Computed values

At the WC level, BaCuSi (P4/nmm) shows a D(E) averaged from about 0.4 eV below to about 0.4 eV above E_F of 0.559 states/eV per atom.